Computed values

DFT (PBEsol) gives the band of the antisymmetric Si-N stretch of NH bonded to two Si (one mode per cell) at the reacting site after the step N-H* + MoCl5 → N-MoCl4* + HCl on β-Si3N4(0001) covered with NH2 (6.0 nm⁻²) and NH (6.0 nm⁻²) (1.5 nm² supercell) (remark: not checked against measurements; other bonds also changed, which the equation doesn't show; the product may have lower forms; less sure, as it couples to atoms that were held) an absolute IR intensity A per cell (E-field perpendicular to the surface) of 0.1 km/mol.
r2SCAN meta-GGA gives an In atom (with a share of the trapped electrons; neighbours O at 2.18, 2.19, 2.20 and 2.46 Å; nearest metal Zn at 2.54 Å; 3.93 Å from the defect) at interstitial H (charge -1; as a hydroxyl; nearest metals Zn at 2.3 Å, Zn at 2.5 Å, In at 2.6 Å, In at 2.6 Å and In at 2.8 Å) in In-Zn-O in the amorphous phase (In:Zn at. ratio 1:2) (remark: not checked against measurements; a learned potential made the glass; it may ionize in a larger cell; metals trap two of the electrons, and in HSE06 such forms are almost never as stable as charge +1; includes a lasting rearrangement of the glass; without the cell's charged background, about 0.2 eV higher per unit of positive charge; with the core hole its sign may differ) an In 1s binding energy shift without final-state effects, relative to the In average in the defect-free film of 0.03 eV and a defect-induced initial-state shift in the In 1s binding energy of the same atom of -0.48 eV.
PBEsol on HSE06 geometries gives Mg on Al's site next to Si on Al's site in θ-Al2O3 (space group C2/m) (charge +1, spin 1/2, on the Al site with 4 O at a mean 1.77 Å and the Al site with 6 O at a mean 1.93 Å, about C1 symmetry, nucleus: O with 3 Al at 1.76 to 1.89 Å, 2.96 Å from the atom with the most spin) (remark: HSE06, which gave the structure, may spread the hole too far) a ¹⁷O hyperfine coupling (Axx + Ayy + Azz)/3 of -4.53 MHz, an anisotropic part b of the ¹⁷O hyperfine interaction (A∥ = a_iso + 2b) of -8.77 MHz, an e²qQ/h for ¹⁷O of 1.85 MHz and a Voronoi spin population of the atom of 0.055 electrons.
LAK on r²SCAN geometries gives an O atom (bonded to 2 Ga and 1 Zn at 1.82 to 2.04 Å) in Ga-Zn-O in the amorphous phase (Ga:Zn at. ratio 2:1) (non-defective cell, melt-quench realization 6) (remark: such values missed their lab check; a learned potential made the glass) a ¹⁷O C_Q of 4.79 MHz.
rev-vdW-DF2 gives a single O adatom on uncoated RuO2(110) a shortest distance to an Ru atom at the transition state of the lowest-barrier hop of 1.86 Å, a vertical distance above the clean surface's outermost atom at the saddle of the minimum-barrier hop of 0.29 Å, a q_Bader at the saddle point of the easiest hop of -0.69 e and an abs(μ_spin) on the adatom (Hirshfeld, easiest-hop saddle) of 0.02 μB.
r²SCAN+rVV10//rev-vdW-DF2 gives bond cleavage in AlCl3* yielding AlCl2* and Cl* on the Al/Ni-terminated (110) facet of NiAl decorated with Ni adatoms at 22.4 nm⁻² (0.94 nm² surface supercell) (remark: the same calculation in rev-vdW-DF2 missed its lab check on clean surfaces' barriers; may include the slab's own magnetism) an apparent activation energy relative to the gas-phase reactant of -2.91 eV and a transition-state energy relative to that on the clean surface, both referenced to the gas phase of -1.39 eV.
r2SCAN meta-GGA predicts that interstitial Mg in zinc-blende GaSb (space group F-43m) (charge +2) has a Mg self-force constant (same in all directions) of 3.6 eV/Å².
r2SCAN meta-GGA gives a Ga atom (bonded to 4 O; 3.78 Å from the defect) at an O vacancy with one H 2.3 Å away (charge -1; as H on metal; the missing O was bonded to 3 Ga; the metals nearest to the vacant site are Ga at 1.0 Å, Ga at 1.7 Å, Ga at 3.0 Å, Ga at 3.5 Å and Ga at 3.6 Å) in non-crystalline Ga2O3 (remark: such values missed their lab check; a learned potential made the glass; metals trap two of the electrons; includes a lasting rearrangement of the glass) a ⁷¹Ga C_Q of -27.9 MHz and a η (EFG) of 0.77.
DFT (PBEsol) predicts that a single Ag adatom on α-cristobalite SiO2(101) with 2.4 OSiMe3 and 2.4 OH per nm² (adsorption only, no surface reaction) (remark: the same calculation in r2SCAN+rVV10 missed its lab check; an atom lies within the surface) has a −E_ads, relative to the free atom (positive for stable adsorption) of 0.22 eV.
PBEsol with a finer k-mesh on r²SCAN+rVV10 geometries gives a zero-bias junction of FE Hf0.5Zr0.5O2(001) (Pca2_1) with Ti-terminated TiN(111) on both sides (8 cation planes thick, ordered alloy, rock-salt TiN strained to fit the film, single domain, polarization counted from cubic fluorite, with Al in place of all the outermost cations and 1/2 O removed for each outermost cation at its top interface, polarized away from the top interface) (remark: the same calculation in HSE06 missed its lab check; the film became distorted at an interface) a φBn at the interface where P points from the electrode into the film of 1.37 eV, a φBn at the interface where P points from the film into the electrode of 0.28 eV, a Schottky barrier for holes ΦBp (P away from the contact) of 2.65 eV and a p-type Schottky barrier with polarisation pointing towards the interface of 3.74 eV.
HSE06 + one-dimensional multiphonon theory gives Cu on the La site in A-La2O3 (M_tot = 1 μ_B at q = +1, M_tot = 0 μ_B at q = 0) (remark: it has rearranged away from the named sites; the same atoms are lower as another defect; the host also self-traps holes; from an extrapolated curve; such values missed their lab check badly, and real capture can be far faster) a direct MPE hole capture cross section at 300 K (initial charge 0) of 2.3e-15 cm², a direct MPE hole capture cross section at 150 K (initial charge 0) of 2.8e-15 cm², a direct MPE hole capture cross section at 450 K (initial charge 0) of 2e-15 cm², a Cp (300 K, direct multiphonon capture, defect charge q = 0 before capture) of 1.8e-08 cm³/s and an Ea(σp) near 300 K, q = 0 before capture of -0.01 eV.
PBEsol on r²SCAN geometries gives Pd on Ta's site in amorphous TaC (mean over sites) (remark: not checked against measurements; a learned potential made the glass) a substitution energy relative to bulk Pd and bulk Ta of 2.18 eV.
r2SCAN meta-GGA predicts that an In atom (bonded to 5 O; 3.70 Å from the defect) at an O vacancy holding one H (charge -1; as H on metal; the missing O was bonded to 3 In; nearest metals In at 1.7 Å, In at 1.7 Å, In at 2.2 Å, Zn at 3.1 Å and Zn at 3.3 Å) in amorphous InGaZnO4 of low density (4.75 g/cm³) (remark: not checked against measurements; a learned potential made the glass; it may ionize in a larger cell; metals trap two of the electrons, and in HSE06 such forms are almost never as stable as charge +1; without the cell's charged background, about 0.2 eV higher per unit of positive charge; with the core hole its sign may differ) has an In 1s binding energy shift without final-state effects, relative to the In average in the defect-free film of 0.10 eV and a defect-induced initial-state shift in the In 1s binding energy of the same atom of 0.17 eV.
LAK on r²SCAN geometries predicts that a Zn atom (bonded to 4 O; 3.78 Å from the defect) at an O vacancy holding one H (charge -1; as H on metal; the missing O was bonded to 2 In, 1 Ga and 1 Zn; nearest metals In at 2.0 Å, In at 2.2 Å, Zn at 2.5 Å, Ga at 3.0 Å and Zn at 3.1 Å) in amorphous In-Ga-Zn oxide (In:Ga:Zn = 2:1:3) (remark: such values missed their lab check; a learned potential made the glass; metals trap two of the electrons, and in HSE06 such forms are almost never as stable as charge +1) has a QCC C_Q for Zn-67 of 19.8 MHz.
LAK on r²SCAN geometries predicts that an In atom (bonded to 5 O at 2.07 to 2.23 Å) in In-Ga-O in the amorphous phase (In:Ga at. ratio 2:1) (non-defective cell, melt-quench realization 8) (remark: such values missed their lab check, which had only other elements; a learned potential made the glass; the sign means little, as η is near 1) has a ¹¹⁵In C_Q of 144 MHz.
r2SCAN meta-GGA gives substitutional Sn neighboring substitutional N in diamond cubic Si (M_tot = 1 μ_B at q = 0, M_tot = 0 μ_B at q = -1) (remark: such energies were too low in their lab check) a vertical electron photoionization energy of the defect in charge state -1 of 0.28 eV and a photon energy of vertical emission on hole capture at charge -1, if radiative of 0.49 eV.